Calculated properties

r²SCAN+rVV10 gives the etch step (*O)2SiF2 + HCl(g) → (*O)SiClF2 + *OH (HCl breaking the Si-O back bond; once the site has reacted with 1 HF) on α-cristobalite SiO2(101) with 4.9 F per nm² (1.63 nm² cell) (remark: this method missed its lab check on barriers) an activation barrier (from the adsorbed state) of 1.40 eV, a transition-state energy (relative to the separated reactants) of 1.19 eV, a reverse barrier of 0.87 eV and an overall barrier (largest rise from any state to a later one) of 1.40 eV.
B2GP-PLYP-D3(BJ)//ωB97X-D3(BJ) predicts that the dissociative attachment process e + OsO$_2$F → O + OsOF⁻ in the gas phase (remark: not checked against measurements) has a thermochemical threshold energy at 0 K of 3.52 eV.